Simulation summary

amorphous SiO2 film surface with an areal OH density of 4.1/nm², tetrakis(dimethylamido)hafnium adsorbed on a full inhibitor layer of benzotriazole (bound by benzotriazole + OH* → C6H4N3* + H2O; 2.1 per nm²), 1.45 nm² surface unit cell by HSE06-D3(BJ)//r2SCAN+rVV10 (remark: not checked against measurements; one patch of a glass that a learned potential made; the slab has a lower form) → energy of molecular adsorption, with negative values meaning bound -0.95 eV